DFT (r2SCAN) run on Sr8Y3Cu8InNb4O32 (space group P1) finished: calculated density = 5.95 g/cm3, energy above the convex hull of competing phases = 29 meV atom⁻¹, cohesive energy of the solid = 5.68 eV/atom
DFT (PBEsol) run on Cr47SiC48 (space group P-62m) finished: calculated density = 6.54 g/cm3, energy above the convex hull of competing phases = 76 meV atom⁻¹, D(E_F) = 0.37 per eV per atom
hybrid DFT (HSE06) run on Pr3BiO6 (space group R-3) finished: calculated density = 6.87 g/cm3, energy above the convex hull of competing phases = 59 meV atom⁻¹
DFT (r2SCAN) run on majindeite (Mg2Mo3O8) finished: calculated density = 5.42 g/cm3, energy above the convex hull of competing phases = -57 meV atom⁻¹, cohesive energy of the solid = 5.74 eV/atom